Calculated properties

At the r²SCAN level, beta-V2N [P-31m, no. 162] shows an a-axis resistivity at room temperature of 42 uOhm cm and a resistivity ρc at room temperature of 30 uOhm cm. According to HSE06+SOC, holes in Ba2MgP2 [Cmc21] has a Seebeck coefficient S at T = 900 K and doping concentration 1e+18 cm⁻³ of 680 μV K⁻¹, a Seebeck coefficient S at T = 900 K and doping concentration 1e+19 cm⁻³ of 482 μV K⁻¹, a Seebeck coefficient S at T = 900 K and doping concentration 1e+20 cm⁻³ of 293 μV K⁻¹ and a Seebeck coefficient S at T = 900 K and doping concentration 1e+21 cm⁻³ of 133 μV K⁻¹. According to r²SCAN, S 2p core-level photoemission in Zn4B6O12S [I-43m, no. 217] (reference: 2H-TaS2, in space group 194) has a core-level binding energy referenced to the VBM of 160.65 eV, a core-level ΔEb of -0.16 eV, a ΔBE (initial-state contribution) of -1.57 eV and a relaxation contribution to the binding energy shift of 1.40 eV. According to r²SCAN, BaLaAlO4 [P2_12_12_1, no. 19] has a mean onsite force constant of the barium atoms of 108 N/m, a mean onsite force constant of the lanthanum atoms of 184 N/m, a mean onsite force constant of the aluminum atoms of 461 N/m and a mean onsite force constant of the oxygen atoms of 180 N/m. According to r2SCAN+U+rVV10 and HSE06, V2O3(OH)2 [C2/m, no. 12] has an ε(0) of 36.0. At the r2SCAN and HSE06 level, La2MnO2Se2 [Cmc2_1, no. 36] shows a highest electromechanical coupling k² in the thickness-shear mode of 2.0 %, a maximum e31,f of 0.41 C/m² and a maximum energy harvesting figure of merit of 1.1 GPa. At the r2SCAN+U level, A-site-ordered perovskite TbCu3Fe4O12 shows a max. phonon frequency of 642 cm-1, a frequency of the uppermost LO branch as q → 0 of 609 cm-1, an average phonon frequency ⟨ω⟩ of 362 cm-1, a first-moment Debye temperature of 695 K, a largest phonon band gap of 17 cm-1 and an E_ZPE of 67.3 meV per atom. At the r2SCAN+rVV10 level, MgHg2Te3 [Cmc21] (at 300 K) shows an intragrain lattice thermal conductivity along a for a grain size of 100 nm of 0.28 W/mK, a lattice thermal conductivity along the b axis within a single 100 nm grain of 0.30 W/mK and an intragrain lattice thermal conductivity along c for a grain size of 100 nm of 0.39 W/mK. According to r2SCAN+SOC, conduction electrons in cubic perovskite KCdF3 has a maximum S²σ/τ at room temperature of 2.9 ×10¹⁰ W/(m K² s), a maximum S²σ/τ at 600 K of 8.1 ×10¹⁰ W/(m K² s) and a maximum S²σ/τ at 900 K of 15 ×10¹⁰ W/(m K² s). At the r2SCAN+SOC level, conduction electrons in AcOCl [P4/nmm, no. 129] shows a Seebeck coefficient S at room temperature and doping concentration 1e+18 cm⁻³ of -414 μV K⁻¹, a Seebeck coefficient S at room temperature and doping concentration 1e+19 cm⁻³ of -222 μV K⁻¹ and a Seebeck coefficient S at room temperature and doping concentration 1e+20 cm⁻³ of -73 μV K⁻¹. According to r²SCAN, ScAsO4 [Cmcm, no. 63] (at 600 K) has an intragrain lattice thermal conductivity along a for a grain size of 100 nm of 5.0 W/mK, a lattice thermal conductivity along the b axis within a single 100 nm grain of 3.2 W/mK and an intragrain lattice thermal conductivity along c for a grain size of 100 nm of 4.8 W/mK. At the r²SCAN level, In3GeO6 [Cmc21] shows a theoretical band-gap energy of 0.00 eV.